First-principles data

ZnTlLiSe2 (space group No. 12), (010) face, 4.1 Å thin film / r2SCAN+SOC (remark: doubtful: it includes the strain energy of another functional's geometry) / surface energy 0.31 J/m2
HfZr3N2 (space group Amm2), (010) surface, 15.2 Å film / DFT (r2SCAN) / surface energy 2.23 J/m2
Cd2Hg2ZnTe5 (space group I-4m2), (100) surface, 9.1 Å film / DFT (r2SCAN) / surface energy 0.21 J/m2
Y3Te2Se (space group No. 139), (110) face, 8.9 Å thin film / DFT (r2SCAN) / surface energy 0.44 J/m2